Calculated properties

[revTPSS] SnGeC₄Si₂ [#82] (remark: doubtful: it includes the strain energy of another functional's geometry): energy of mixing ΔE_mix (reference states: SnGe₅Si₂ and SnC₅Si₂, both in space group I4̄) = -258.4 meV atom⁻¹
[HSE06] Ba2Zn4In3Sn [C222], Ga substituting for Zn (site 2 of 3), 1 in 12: D(E) averaged from about 0.4 eV below to about 0.4 eV above EF = 0.328 states/eV per atom
[r2SCAN] BiCuSrS₃ (010) surface [#11], t_film = 3.9 Å: calculated minimum direct band gap = 1.811 eV
[r2SCAN] La₃GeS₂ (112̄0) surface [#164], t_film = 8.5 Å: D(E) averaged from about 0.2 eV below to about 0.2 eV above EF = 0.467 states/eV per atom
[PBEsol] BiGa₂SbO₈ [#65] (remark: without LO-TO splitting): highest-frequency Γ mode without LO–TO splitting = 727 cm-1
[PBEsol] InBaP [#62]: V/N = 29.1 Å^3/atom
[rev-vdW-DF2] Sn₄ZnPd₃La₂ [#21], Ge_Sn defect (site 1 of 3), 1 out of 12 (remark: doubtful: it includes the strain energy of another functional's geometry): substitution energy E_sub = -0.11 eV
[PBEsol] SmNbO4 [C2/c]: magnetic moment = 0.83 Bohr magnetons per atom